With HSE06 hybrid DFT, we obtain for tetragonal BeCu2SnTe4 [I-4] a calculated bandgap of 0.76 eV.
Calculations on monoclinic In3S2Se2 [C2/m] with r²SCAN+rVV10 yield an elongation ratio of the Wulff shape of 1.23, a flatness of the Wulff construction of 1.26, a Wulff area fraction of the main facet family of 16 %, a weighted surface energy of the Wulff shape of 0.401 J/m², a formation energy of a 5 nm nanoparticle of -0.606 eV atom⁻¹ and a degree of sphericity of the equilibrium crystal habit of 0.93.